{"formula": "cesium barium niobium oxide Cs5Ba4Nb4O16", "sg": "P-1", "xc": "r2SCAN+rVV10", "mass density [g/cm³]": 4.41, "formation energy with respect to competing phases [meV per atom]": 103, "energy of cohesion [eV per atom]": 5.68, "N(EF) [per eV per atom]": 0.06}
{"formula": "Cs2ZnInBi2 intermetallic", "sg": "Ibam", "xc": "r2SCAN+rVV10", "formation energy [eV per atom]": -0.4}
{"formula": "rubidium thallium fluoride Rb3TlF4", "sg": "Pm-3m", "xc": "DD-RSH-CAM with spin-orbit coupling", "theoretical E_gap [eV]": 6.9}
{"formula": "AgBi2SbO4(TeO3)2", "sg": "P-1", "case": "(1-10) surface", "xc": "r²SCAN", "surface energy γ [J m⁻²]": 0.4}
{"formula": "Ru4TeSe7", "sg": "R3", "xc": "r2SCAN+rVV10", "B0 [GPa]": 149}
{"formula": "rubidium magnesium gold arsenide Rb2MgAuAs", "sg": "Cmcm", "xc": "r²SCAN", "total magnetic moment per atom [μB/atom]": 0.0}
{"formula": "YHf3TiRu5 intermetallic", "sg": "R3m", "xc": "r²SCAN", "total magnetic moment per atom [μB/atom]": 0.0}
{"formula": "nickel gallium silicide Ni4GaSi7", "sg": "R3m", "case": "(0001) surface, slab: large", "xc": "RPBE", "DFT (RPBE) adsorption energy for H* [eV]": -0.14, "CO adsorption energy using the revised PBE functional of Hammer, Hansen and Nørskov [eV]": 0.00, "ΔE_H* − ΔE_CO* from RPBE [eV]": -0.14}
{"formula": "thallium lanthanum oxide TlLa15O24", "sg": "R-3", "xc": "derived from HSE06, and from the study of doping limits (r2SCAN, against HSE06's band edges)", "energy difference between the n-type and p-type doping limits [eV]": 1.08}
{"formula": "ZrNbGe", "sg": "P4/nmm", "case": "(110) surface", "xc": "r²SCAN", "surface energy γ [J m⁻²]": 2.1}
{"formula": "AlGeSbO6", "sg": "P42nm", "xc": "r²SCAN", "mass density [g/cm³]": 5.93, "formation energy with respect to competing phases [meV per atom]": -11, "energy of cohesion [eV per atom]": 5.17}
{"formula": "Sc5Te4Se4", "sg": "P-1", "xc": "r²SCAN", "formation energy [eV per atom]": -1.6}
{"formula": "ScNiP", "sg": "Pnma", "case": "(210) surface, no spin", "xc": "r²SCAN", "surface energy γ [J m⁻²]": 1.4}
{"formula": "Ag2HgSiTe3Se", "sg": "Cm", "xc": "G₀W₀@r2SCAN (with r2SCAN's spin-orbit coupling added)", "theoretical lowest direct G₀W₀ quasiparticle gap including SOC [eV]": 0.91, "theoretical energy difference between the lowest direct and fundamental quasiparticle gaps (G₀W₀ including spin–orbit coupling) [eV]": 0.00}
{"formula": "Lu4Co7Ga intermetallic", "sg": "R-3m", "xc": "r²SCAN", "theoretical E_gap [eV]": 0.0}
{"formula": "Ac4SbSi2O8Cl", "sg": "P21/m", "xc": "r2SCAN+rVV10", "mass density [g/cm³]": 7.32, "energy of cohesion [eV per atom]": 6.55}